When an In atom (bonded to 5 O; to 6 O without the defect; 2.50 Å from the defect) at an O vacancy holding one H (charge +1; as H on metal; the missing O was bonded to 2 In and 1 Ga; nearest metals Ga at 1.9 Å, In at 2.1 Å, In at 2.5 Å, Ga at 3.5 Å and In at 3.5 Å) in amorphous InGaZnO4 (cooled at 270 K/ps) is calculated with DFT-r2SCAN (remark: such values missed their lab check, which had only other elements; a learned potential made the glass), the ¹¹⁵In C_Q is 281 MHz and the asymmetry parameter η of the electric field gradient tensor is 0.50.